compound	symmetry	functional	result
Sn2Sb2Te5	P-3m1, trigonal	r²SCAN+rVV10	pressure coefficient of the band gap dE_g/dP -146 meV/GPa; computed band gap volume deformation potential 4.99 eV; computed slope of the minimum direct gap vs. ln(V/V_0) 4.49 eV; bulk modulus −V(∂P/∂V) 34.2 GPa
NaLaW2O8	I-4	r2SCAN	pressure coefficient of the band gap dE_g/dP 3.6 meV/GPa; computed band gap volume deformation potential -0.26 eV; computed slope of the minimum direct gap vs. ln(V/V_0) 0.14 eV; bulk modulus −V(∂P/∂V) 71.4 GPa
CoSr2BaO5	I4/mcm, tetragonal	r²SCAN+U	pressure coefficient of the band gap dE_g/dP -19.0 meV/GPa; computed band gap volume deformation potential 1.65 eV; computed slope of the minimum direct gap vs. ln(V/V_0) 1.65 eV; d ln M/d ln V 0.08; bulk modulus −V(∂P/∂V) 86.8 GPa
HgGeS	P3m1, trigonal	r²SCAN+rVV10	pressure coefficient of the band gap dE_g/dP -367 meV/GPa; computed band gap volume deformation potential 8.43 eV; computed slope of the minimum direct gap vs. ln(V/V_0) 2.15 eV; bulk modulus −V(∂P/∂V) 23.0 GPa